With HSE06, we obtain for cubic ZnNi$_{3}$O$_{4}$ [Pm$\bar{3}$m, cubic] a V/N of 9.3 Å³/atom.
With r2SCAN+rVV10, we obtain for Co3TiS5 [P-6m2] a V/N of 17.2 Å³/atom.
With r2SCAN+rVV10, we obtain for MgGaAt5 [P-3m1] a V/N of 48.0 Å³/atom.
With r2SCAN, we obtain for orthorhombic ordered In$_{0.6}$Al$_{0.4}$N [Pna2$_{1}$, orthorhombic] a V/N of 13.7 Å³/atom.
Calculations on GeSeS [P-4] with r2SCAN+rVV10 yield a V/N of 25.1 Å³/atom.
With r2SCAN+rVV10, we obtain for ScMoSbO6 [P21212] a V/N of 13.3 Å³/atom.
With r2SCAN, we obtain for orthorhombic BiAlO$_{3}$ [Pna2$_{1}$, orthorhombic] a V/N of 15.0 Å³/atom.
With r2SCAN, we obtain for monoclinic RbB$_{2}$F$_{7}$ [C2, monoclinic] a V/N of 14.4 Å³/atom.
With r2SCAN, we obtain for rhombohedral Ti$_{2}$W$_{13}$Fe [R$\bar{3}$m, rhombohedral] a V/N of 15.6 Å³/atom.
With r2SCAN, we obtain for orthorhombic Zr$_{3}$CoZn [Cmc2$_{1}$, orthorhombic] a V/N of 18.7 Å³/atom.
Calculations on TaRhCu [Imm2] with r2SCAN yield a V/N of 14.3 Å³/atom.
Calculations on monoclinic Mg$_{3}$NTe$_{2}$ [Cm, monoclinic] with r2SCAN+rVV10 yield a V/N of 24.7 Å³/atom.
Calculations on monoclinic CoMn$_{2}$O$_{5}$ [Cc, monoclinic] with r2SCAN+U yield a V/N of 10.3 Å³/atom.
With r2SCAN+rVV10, we obtain for monoclinic AgBi$_{3}$ [Pm, monoclinic] a V/N of 30.9 Å³/atom.
Calculations on Mo3As5 [C2/m] with r2SCAN+rVV10 yield a V/N of 17.1 Å³/atom.
With r2SCAN, we obtain for monoclinic AuGaSiF$_{6}$ [P2$_{1}$/c, monoclinic] a V/N of 16.1 Å³/atom.
With r2SCAN, we obtain for monoclinic NaAlTe$_{2}$ [C2/c, monoclinic] a V/N of 31.3 Å³/atom.
With r2SCAN, we obtain for Li7O2 [R-3m] a V/N of 11.8 Å³/atom.
With r2SCAN+rVV10, we obtain for tetragonal NiCu$_{2}$GeP$_{4}$ [I4/mmm, tetragonal] a V/N of 14.1 Å³/atom.
With r2SCAN, we obtain for orthorhombic AgScIr$_{2}$O$_{6}$ [Pnma, orthorhombic] a V/N of 11.8 Å³/atom.
With r2SCAN+rVV10, we obtain for triclinic MgCO$_{3}$·5H$_{2}$O [P$\bar{1}$, triclinic] a V/N of 7.5 Å³/atom.
With r2SCAN+U, we obtain for tetragonal Li$_{2}$V$_{3}$O$_{5}$ [P4$_{1}$, tetragonal] a V/N of 9.1 Å³/atom.
With r2SCAN, we obtain for monoclinic Cu$_{3}$InO$_{6}$ [C2/m, monoclinic] a V/N of 11.4 Å³/atom.
With r2SCAN, we obtain for triclinic BaAl$_{2}$O$_{3}$(TeO$_{3}$) [P1, triclinic] a V/N of 16.6 Å³/atom.